Simulation summary

Q: What does harmonic transition-state theory on rev-vdW-DF2 give for the reaction Si3H8* → SiH3SiHSiH3* + H* on Si-terminated Mo3Si(110) precovered with 8.9 Cl per nm² (1.35 nm² cell) (remark: this method missed its lab check on clean surfaces' barriers; the layer rearranges into a higher form than its reference, and a lower one may exist; the saddle has no imaginary mode on a rigid slab; the barrier may be too low, as DFT didn't follow the whole path; the saddle is mainly another motion than the bond's breaking)?
A: The log10 of the reverse reaction rate per site in s⁻¹ at unit coverages and 300 °C is -3.2.

Task: estimate the harmonic transition-state theory on RPBE//rev-vdW-DF2 result for the reaction Zr(CH3C(CH2)CH3)CpCl2* → ZrCpCl2* + CH3C(CH2)CH3* on Al-terminated D023-ZrAl3(110).
Answer: log10 of the reverse reaction rate per site in s⁻¹ at unit coverages and 300 °C -0.7

Q: What does harmonic transition-state theory on optB88-vdW//rev-vdW-DF2 give for the surface step HCOOH* + F* → HCOO* + HF* on an Ru(0001) slab carrying 11.8 preadsorbed F atoms per nm² (slab cell with a surface area of 1.02 nm²) (remark: the same calculation in rev-vdW-DF2 missed its lab check on clean surfaces' barriers; an adsorbed state may be short-lived; only an estimate, as no saddle converged)?
A: The log10 of the reverse reaction rate per site in s⁻¹ at unit coverages and 300 °C is 3.7.

Q: What does harmonic transition-state theory on optB88-vdW//rev-vdW-DF2 give for the reaction Ta(NH3)Cp(CO)2* → TaCp(CO)2* + NH3* on N-terminated ε-TaN(10-11) (remark: the same calculation in rev-vdW-DF2 missed its lab check on barriers; a pose with a barely broken bond is lower; further bonds break past the saddle)?
A: The log10 of the reverse reaction rate per site in s⁻¹ at unit coverages and 300 °C is 1.1.

Task: estimate the harmonic transition-state theory on RPBE//rev-vdW-DF2 result for NH* → H* + N* on Si/Ti-terminated Ti5Si3(0001) (remark: the program warned about an electronic state; an adsorbed atom has sunk below the surface).
Answer: log10 of the reverse reaction rate per site in s⁻¹ at unit coverages and 300 °C -16.5

Task: estimate the harmonic transition-state theory on optB88-vdW//rev-vdW-DF2 result for cleavage of SiHCl3* into SiHCl2* and Cl* on CoSi(100) with Co/Si termination and 1.9 preadsorbed EtCp per nm² (slab cell with a surface area of 1.56 nm²) (remark: the same calculation in rev-vdW-DF2 missed its lab check on clean surfaces' barriers; DFT didn't follow the whole path).
Answer: log10 of the reverse reaction rate per site in s⁻¹ at unit coverages and 300 °C 0.5

Task: estimate the harmonic transition-state theory on RPBE//rev-vdW-DF2 result for the reaction Hf(NH3)Cp2Cl2* → Hf(HCl)(NH2)Cp2Cl* on Hf/N-terminated HfN(100) (remark: an adsorbate's ring lies on the surface, and has nearly left its metal; the barrier may be far too high, as the path may not begin at the reactant's lowest pose; only an estimate, as no saddle converged).
Answer: decadic logarithm of the backward rate coefficient in s⁻¹ at 300 °C -2.3

Q: What does harmonic transition-state theory on optB88-vdW//rev-vdW-DF2 give for Al(C2H5)3* → Al(C2H5)2* + C2H5* on Al-terminated Ni2Al3(10-11) (remark: the same calculation in rev-vdW-DF2 missed its lab check on barriers; no saddle, as the path falls straight to the products; a reactant or product has no intact minimum)?
A: The log10 of the reverse reaction rate per site in s⁻¹ at unit coverages and 300 °C is 7.0.

Q: What does harmonic transition-state theory on r²SCAN+rVV10//rev-vdW-DF2 give for the reaction SiH4* → SiH3* + H* on Si-terminated tetragonal WSi2(112) precovered with 7.2 Si per nm² (1.24 nm² cell) (remark: the same calculation in rev-vdW-DF2 missed its lab check on clean surfaces' barriers; the surface itself rearranges; an adsorbed state may be short-lived)?
A: The log10 of the reverse reaction rate per site in s⁻¹ at unit coverages and 300 °C is -3.2.

Q: What does harmonic transition-state theory on optB88-vdW//rev-vdW-DF2 give for the reaction H2* → 2 H* on Al/Co-terminated CoAl(110) precovered with 14.3 Al per nm² (slab cell with a surface area of 0.91 nm²) (remark: the same calculation in rev-vdW-DF2 missed its lab check on clean surfaces' barriers)?
A: The log10 of the reverse reaction rate per site in s⁻¹ at unit coverages and 300 °C is -0.8 and the log10 of the reaction probability per gas-surface collision at 300 °C is -7.1.

Task: estimate the harmonic transition-state theory on optB88-vdW//rev-vdW-DF2 result for H2(ads) → 2 H(ads) on the Rh(111) surface with a preadsorbed hfac coverage of 1.9 nm⁻² (1.57 nm² cell, hfac: hexafluoroacetylacetonate) (remark: the same calculation in rev-vdW-DF2 missed its lab check on clean surfaces' barriers).
Answer: log10 of the reverse reaction rate per site in s⁻¹ at unit coverages and 300 °C 9.8 and log10(s_r) at 300 °C, with s_r the reactive sticking coefficient without blocking by the layer 0.0

Task: estimate the harmonic transition-state theory on optB88-vdW//rev-vdW-DF2 result for the reaction Ti(CH3)2Cp2* → Ti(cyclo[CCHCHCHCH])(CH3)2(Cp)* + H* on Si-terminated TiSi(210) (axes b < c < a) (remark: the same calculation in rev-vdW-DF2 missed its lab check on barriers; an adsorbate's ring lies on the surface, and has nearly left its metal).
Answer: log10 of the reverse reaction rate per site in s⁻¹ at unit coverages and 300 °C -0.1

Task: estimate the harmonic transition-state theory on r²SCAN+rVV10//rev-vdW-DF2 result for the HI* → H* + I* step on Si-terminated NbSi2(10-12) carrying a preadsorbed silicon density of 9.8 per nm² (slab cell with a surface area of 1.53 nm²) (remark: the same calculation in rev-vdW-DF2 missed its lab check on clean surfaces' barriers; no saddle, as the path falls straight to the products).
Answer: log10 of the reverse reaction rate per site in s⁻¹ at unit coverages and 300 °C -2.6 and log10 of the reaction probability per gas-surface collision at 300 °C 0.0

Task: estimate the harmonic transition-state theory on optB88-vdW//rev-vdW-DF2 result for the reaction Ru(tmm)(CO)3* → Ru(CO)3* + tmm* on Al/Ru-terminated RuAl(110) (tmm: trimethylenemethane) (remark: the same calculation in rev-vdW-DF2 missed its lab check on barriers; DFT didn't follow the whole path).
Answer: log10 of the reverse reaction rate per site in s⁻¹ at unit coverages and 300 °C 2.4 and log10 of the reaction probability per gas-surface collision at 300 °C 0.0

Task: estimate the harmonic transition-state theory on r²SCAN+rVV10//rev-vdW-DF2 result for the dissociation of adsorbed H2O2 into adsorbed OOH and H on the Ir(111) surface precovered with 1.9 MeCp ligands per nm² (slab cell with a surface area of 1.61 nm²) (remark: the same calculation in rev-vdW-DF2 missed its lab check on clean surfaces' barriers; an adsorbed state may be short-lived).
Answer: log10 of the reverse reaction rate per site in s⁻¹ at unit coverages and 300 °C 6.6

Task: estimate the harmonic transition-state theory on rev-vdW-DF2 result for the dissociation of CoH(PF3)4* into Co(PF3)4* and H* on the Si-terminated CoSi2(111) surface precovered with 6.1 Si atoms/nm² (slab cell with a surface area of 1.49 nm²) (remark: this method missed its lab check on clean surfaces' barriers; the surface itself rearranges; the barrier may be too low, as DFT didn't follow the whole path).
Answer: log10 of the reverse reaction rate per site in s⁻¹ at unit coverages and 300 °C 0.7

Q: What does harmonic transition-state theory on optB88-vdW//rev-vdW-DF2 give for the surface reaction HfBr4* + SiH3* → HfBr3* + SiH3Br* on an Si-terminated (210) slab of HfSi (axes b < c < a) (remark: the same calculation in rev-vdW-DF2 missed its lab check on barriers; close to its periodic image, so may depend on the cell's size)?
A: The log10 of the reverse reaction rate per site in s⁻¹ at unit coverages and 300 °C is 3.4.

Task: estimate the harmonic transition-state theory on rev-vdW-DF2 result for the reaction cyclo[CCCHCHCH]* → CHCHCHCC* on Al/Cu-terminated η2-CuAl(001) (axes b < c < a) (remark: this method missed its lab check on barriers; the surface itself rearranges).
Answer: decadic logarithm of the backward rate coefficient in s⁻¹ at 300 °C 8.5

Q: What does harmonic transition-state theory on RPBE//rev-vdW-DF2 give for the reaction Mo(PhMe)2* → Mo(PhMe)* + PhMe* on Mo(110) (remark: an adsorbate's ring lies on the surface, and has nearly left its metal; the path may rise further; only an estimate, as no saddle converged)?
A: The log10 of the reverse reaction rate per site in s⁻¹ at unit coverages and 300 °C is -16.9.

Task: estimate the harmonic transition-state theory on optB88-vdW//rev-vdW-DF2 result for the reaction SiH2I2* → SiHI2* + H* on Si-terminated TaSi2(10-12) precovered with 7.9 CH3O per nm² (slab cell with a surface area of 1.53 nm²) (remark: the same calculation in rev-vdW-DF2 missed its lab check on clean surfaces' barriers; the surface itself rearranges; the layer rearranges into a lower form than its reference; the layer has a lower arrangement that the search missed; counts from the reactant's rearranged layer; the top may be too high, as its layer is in a higher form than the reactant's; the search may have missed a lower arrangement of the layer; may include a further rebuilding of the surface).
Answer: log10 of the reverse reaction rate per site in s⁻¹ at unit coverages and 300 °C 0.9

Task: estimate the harmonic transition-state theory on optB88-vdW//rev-vdW-DF2 result for the surface reaction Ti(N(CH3)2)2(NH3)Cl2* -> Ti(N(CH3)2)2(NH3)Cl* + Cl* on TiN(100) exposing both N and Ti in the top layer (remark: the same calculation in rev-vdW-DF2 missed its lab check on barriers; a lower minimum than the products' lies just after the saddle).
Answer: log10 of the reverse reaction rate per site in s⁻¹ at unit coverages and 300 °C 11.1

Q: What does harmonic transition-state theory on RPBE//rev-vdW-DF2 give for SiH3N(CH3)2* ⟶ N(CH3)2* + SiH3* on Ru/Si-terminated RuSi(110) with the CsCl structure and an Si areal density of 14.4 per nm² (slab cell with a surface area of 0.97 nm²) (remark: the surface itself rearranges)?
A: The log10 of the reverse reaction rate per site in s⁻¹ at unit coverages and 300 °C is -2.5.

Task: estimate the harmonic transition-state theory on optB88-vdW//rev-vdW-DF2 result for the decomposition of surface-bound CNH to surface-bound CN and H on Si-terminated IrSi(011) (b < a < c) bearing an Si precoverage of 15.3 per nm² (slab cell with a surface area of 1.57 nm²) (remark: the same calculation in rev-vdW-DF2 missed its lab check on clean surfaces' barriers; the surface itself rearranges; the barrier may be far too high, as the path may not begin at the reactant's lowest pose; the layer is metastable).
Answer: log10 of the reverse reaction rate per site in s⁻¹ at unit coverages and 300 °C -1.8

Task: estimate the harmonic transition-state theory on RPBE//rev-vdW-DF2 result for the reaction HF* → F* + H* on Si-terminated PtSi(011) (axes b < a < c) precovered with 5.7 F per nm² (slab cell with a surface area of 1.58 nm²) (remark: the surface itself rearranges; the layer rearranges into a lower form than its reference; an adsorbed state may be short-lived; counts from the reactant's rearranged layer; the top may be too high, as its layer is in a higher form than the reactant's).
Answer: log10 of the reverse reaction rate per site in s⁻¹ at unit coverages and 300 °C -0.6

Q: What does harmonic transition-state theory on r²SCAN+rVV10//rev-vdW-DF2 give for the reaction WOF4* + Si(CH3)3* → WOF3* + SiF(CH3)3* on W(110) (remark: the same calculation in rev-vdW-DF2 missed its lab check on barriers; the path may rise further; only an estimate, as no saddle converged; further bonds break past the saddle)?
A: The log10 of the reverse reaction rate per site in s⁻¹ at unit coverages and 300 °C is -0.5.

Q: What does harmonic transition-state theory on optB88-vdW//rev-vdW-DF2 give for the step SiIN(CH3)2* → N(CH3)2* + SiI* on the tetragonal polymorph of MoSi2, (110) facet, Mo/Si-terminated (remark: the same calculation in rev-vdW-DF2 missed its lab check on barriers)?
A: The log10 of the reverse reaction rate per site in s⁻¹ at unit coverages and 300 °C is 6.4.

Q: What does harmonic transition-state theory on RPBE//rev-vdW-DF2 give for the reaction Ni(CH2CHCH2)(Cp)* → Ni(cyclo[CCHCHCHCH])(CH2CHCH2)* + H* on Al/Ni-terminated NiAl(110) precovered with 0.6 Ni(Cp) per nm² (slab cell with a surface area of 1.64 nm²) (remark: an adsorbate's ring lies on the surface, and has nearly left its metal; DFT didn't follow the whole path)?
A: The log10 of the reverse reaction rate per site in s⁻¹ at unit coverages and 300 °C is 2.1.

Q: What does harmonic transition-state theory on RPBE//rev-vdW-DF2 give for the reaction SiH2Cl2* → SiH2Cl* + Cl* on Ni/Si-terminated NiSi(111) with 1.9 dmap (1-dimethylamino-2-propoxide) per nm² preadsorbed (1.54 nm² cell, dmap: 1-dimethylamino-2-propoxide) (remark: the layer has a lower arrangement that the search missed; the barrier may be too high, as the path starts above the reactants' lowest state; only an estimate, as no saddle converged)?
A: The log10 of the reverse reaction rate per site in s⁻¹ at unit coverages and 300 °C is -5.7 and the log10(s_r) at 300 °C, with s_r the reactive sticking coefficient without blocking by the layer is -18.2.

Q: What does harmonic transition-state theory on RPBE//rev-vdW-DF2 give for the reaction SiH2I2* → SiH2I* + I* on Si-terminated MnP-type RhSi(011) (axes b < a < c) precovered with 4.4 CH2CHCH2 per nm² (slab cell with a surface area of 1.58 nm²) (remark: the layer rearranges into a higher form than its reference, and a lower one may exist; a lower path may have been missed; the saddle is mainly another motion than the bond's breaking)?
A: The log10 of the reverse reaction rate per site in s⁻¹ at unit coverages and 300 °C is -6.0 and the log10(s_r) at 300 °C, with s_r the reactive sticking coefficient without blocking by the layer is -37.8.

Task: estimate the harmonic transition-state theory on optB88-vdW//rev-vdW-DF2 result for the reaction SiH4* → SiH3* + H* on Ni-terminated δ-Ni2Si(100) (axes b < a < c) precovered with 5.7 CO per nm² (1.05 nm² cell) (remark: the same calculation in rev-vdW-DF2 missed its lab check on clean surfaces' barriers; the layer rearranges into a higher form than its reference, and a lower one may exist; no saddle was found on the path).
Answer: log10 of the reverse reaction rate per site in s⁻¹ at unit coverages and 300 °C 13.1 and log10(s_r) at 300 °C, with s_r the reactive sticking coefficient without blocking by the layer 0.0

Task: estimate the harmonic transition-state theory on RPBE//rev-vdW-DF2 result for Al(CH3)3Cl_ads + NiCl_ads → Al(CH3)2Cl_ads + Ni(CH3)Cl_ads over Ni(111) (remark: a bond is so stretched that an adsorbate may be little more than its pieces; a pose with a barely broken bond is lower; the path may rise further; the path may not begin at the reactant's pose; only an estimate, as no saddle converged).
Answer: log10 of the reverse reaction rate per site in s⁻¹ at unit coverages and 300 °C 3.1

Task: estimate the harmonic transition-state theory on optB88-vdW//rev-vdW-DF2 result for the reaction SiI3CH3* → CH3* + SiI3* on Si/Ti-terminated C54-TiSi2(131) (axes a < b < c) (remark: the same calculation in rev-vdW-DF2 missed its lab check on barriers; it probably has a faster way to split; only an estimate, as no saddle converged).
Answer: log10 of the reverse reaction rate per site in s⁻¹ at unit coverages and 300 °C 6.5 and log10 of the reaction probability per gas-surface collision at 300 °C 0.0